At the DFT-r2SCAN level, AgOsCl6 [#84] shows an electron eff. mass (ab plane) of 5.2 m_e and an electron effective mass along the c axis of 2.5 m_e.
At the r2SCAN+rVV10 level, C20H8N2S4 [#4] shows a b-axis electron effective mass of 1.9 m_e and an electron effective mass m_e* at 19° to [10−1] of 37 m_e.
According to r2SCAN+rVV10, Ba3U2SnS9 [P-3m1] has an electron eff. mass (ab plane) of 9.5 m_e and an electron effective mass along the c axis of 9.1 m_e.
According to DFT-r2SCAN, CsK2ZnH5 [I4/mcm] has an electron eff. mass (ab plane) of 0.68 m_e and an electron effective mass along the c axis of 0.58 m_e.
At the r2SCAN+U level, MgFeRhO4 [P4122] shows an electron eff. mass (ab plane) of 4.0 m_e and an electron effective mass along the c axis of 3.8 m_e.
According to r2SCAN+rVV10, C12H22N10O8 [#2] has an electron effective mass m_e* along the a direction of 0.77 m_e.
At the DFT-r2SCAN level, KTlBeF6 [#11] shows a b-axis electron effective mass of 0.62 m_e, an electron effective mass at 7° from the normal to the ab plane of 1.1 m_e and an electron effective mass at 7° from the a axis of 1.2 m_e.
At the r2SCAN+rVV10 level, ZnC2O4·2H2O [C2/c] shows a b-axis electron effective mass of 2.0 m_e, an electron effective mass m_e* at 11° to [101] of 2.7 m_e and an effective mass of electrons in the [10−1] direction of 3.9 m_e.